First-principles data

compound & symmetry & method & volume [Å³/atom] \\
\hline
ScLaRb$_{2}$S$_{4}$ & P-3m1 & PBEsol & 26.6 \\